compound, case, functional, remark, result
surface reaction Al(N(CH3)2)Br2(ads) → Al(N(CH3)2)Br(ads) + Br(ads) on aluminum-terminated Al3Ta(110), -, RPBE//rev-vdW-DF2, this method puts whole depositions too far uphill, reaction energy for separately adsorbed reactants and products 0.24 eV
Ru–ring bond cleavage in Ru(cyclo[CH2CHCHCHCHCH])(CO)3* on Ru(0001) to give adsorbed Ru(CO)3 and adsorbed cyclo[CH2CHCHCHCHCH], -, RPBE//rev-vdW-DF2, this method puts whole depositions too far uphill, reaction energy for separately adsorbed reactants and products -1.02 eV
α-cristobalite SiO2(101) with 4.9 single silanols per nm², "reaction O-SiH2I* + OH → O-SiH2(OH)* + I (ligand's substitution by a radical; following O-H* + SiH2I2 → O-SiH2I* + HI; the grafted Si is bonded to one O of the surface), 1.63 nm² cell", HSE06-D3(BJ)//r2SCAN+rVV10, not checked against measurements, "reaction energy from separated reactants to separated products -1.96 eV; reaction energy at the most stable site found, from separated reactants to separated products -2.19 eV; product-complex energy relative to the separated reactants (products adsorbed, not yet desorbed) -2.22 eV; energy of desorption of the gaseous product 0.26 eV"
reaction CH3CCH* + O* → CH3CC* + OH* on the Mo(321) surface, -, r2SCAN+rVV10//rev-vdW-DF2, not checked against measurements, reaction energy for separately adsorbed reactants and products 0.45 eV
the reaction WCp2* + O* → W(cyclo[CCHCHCHCH])(Cp)* + OH* on W(110), -, RPBE//rev-vdW-DF2, this method puts whole depositions too far uphill, reaction energy for separately adsorbed reactants and products 0.45 eV
clean silicon (001) surface with a 2×1 reconstruction, "reaction GeH4(g) → GeH3* + H* (dissociative adsorption; GeH3 goes to the Si atom and H to the As atom) at the two atoms of one dimer (bare Si and bare As), 2.36 nm² slab cell", r2SCAN+rVV10, not checked against measurements; other bonds change too; the product isn't quite the equation's, energy of the product relative to the separated reactants 0.18 eV
"Si3N4 (amorphous, surface NH2: 4.3 nm⁻², surface NH: 4.3 nm⁻²)", "etch step (*N)3SiF + HF(g) + H2O(g) → (*N)2SiF2 + *NH + H2O(g) (HF breaking the Si-N back bond, with H2O as the proton's relay), Si center, neighbors before reaction F (1.61 Å), N (1.74 Å), N (1.74 Å) and N (1.75 Å), scission of the 1.74 Å bond, 1.16 nm² cell", HSE06-D3(BJ)//r2SCAN+rVV10 with a ωB97M-V cluster correction, "not checked against measurements; its edge-sharing tetrahedra may be unusually reactive; one patch of a glass that a learned potential made; one site of one small amorphous model; the surface is metastable, as it has a lower form", reaction energy from separated reactants to separated products -1.14 eV; adsorbed product complex energy with respect to the isolated reactants -1.79 eV; desorption energy E_des of the volatile product 0.65 eV
reaction AlH(Me-amd)* → Al(Me-amd)* + H* on Al/Ir-terminated IrAl(110), "Me-amd: N,N'-dimethylacetamidinate", RPBE//rev-vdW-DF2, this method puts whole depositions too far uphill; a bond is so stretched that an adsorbate may be little more than its pieces, reaction energy for separately adsorbed reactants and products -0.03 eV
amorphous ZrO2, "reaction Zr-O + HCl → Zr-Cl + H-O of one molecule with one Zr-O bond, at one 2.02 Å bond picked as typical, with the attacked Zr bonded to 7 O, and the leaving O to 3 Zr at angles of 107° and 145° to the bond", rev-vdW-DF2 on r2SCAN+rVV10 geometries, the same calculation in r2SCAN+rVV10 missed its lab check on reaction energies; a learned potential made the glass; other bonds change too; the search is unsure in glasses with a metal; the molecule falls apart with no barrier; the attacked bond doesn't fully break, reaction energy relative to the gas-phase molecule and the pristine glass (negative = exothermic) 1.13 eV
SiH2CH2CHCH2* decomposition to CH2CHCH2* + SiH2* on an Si-terminated PtSi(011) slab with axes labelled so that b < a < c, -, optB88-vdW//rev-vdW-DF2, not checked against measurements, reaction energy for separately adsorbed reactants and products 0.23 eV
Rh(111) with 1.0 Br per nm² on its terrace, "etch step *Rh + *Br → RhBr(g) (the Rh is an adatom, and takes Br from the terrace), 0.99 nm² cell", r2SCAN+rVV10, not checked against measurements; r2SCAN+rVV10's magnetism here may be an artefact; the open-shell product is less sure, energy of reaction with the products at infinite separation 4.36 eV; ΔE_des of the gaseous product 4.36 eV
the reaction Sc(MeCp)* → Sc(cyclo[C(CH2)CHCHCHCH])* + H* on Al/Sc-terminated Al3Sc(111), -, rev-vdW-DF2, this method puts whole depositions too far uphill, reaction energy for separately adsorbed reactants and products 0.21 eV
reaction Co(CH3C(O)CHC(CH2)O)(acac)* → Co(acac)* + CH3C(O)CHC(CH2)O* on Al/Co-terminated CoAl(110), acac: acetylacetonate, r2SCAN+rVV10//rev-vdW-DF2, this method puts whole depositions too far uphill; the program warned about an electronic state; the energy of spin polarization is rev-vdW-DF2's; the slab's lower magnetic state isn't used, reaction energy for separately adsorbed reactants and products -0.10 eV
bare Cu(111) slab, "reaction HfI4 → HfI3* + I* at a full inhibitor layer of butanethiol (bound by BuSH → C4H9S* + ½ H2; 6.1 per nm²), less one molecule per cell,, lateral cell area: 1.48 nm²", rev-vdW-DF2//r2SCAN+rVV10, "not checked against measurements; includes a rearrangement of the surface; the inhibitors move aside, over an unknown barrier", "reaction energy to the adsorbed products, relative to the separated reactants 0.09 eV"
the reaction CH3Cl* → CH3* + Cl* on Co(0001), -, optB88-vdW//rev-vdW-DF2, not checked against measurements, reaction energy for separately adsorbed reactants and products -1.57 eV
"H-covered Si(001)-2×1, with its top layer of Ge", "reaction H* + H* → H2(g) (recombinative desorption) with one atom from each of two neighbouring top atoms that aren't dimerised (GeH-H and GeH-H), 2.36 nm² slab cell", rev-vdW-DF2//r2SCAN+rVV10, not checked against measurements, "E_rxn to fully separated products -0.13 eV; ΔEr to the adsorbed product state, prior to desorption -0.17 eV; energy of desorption of the gaseous product 0.04 eV"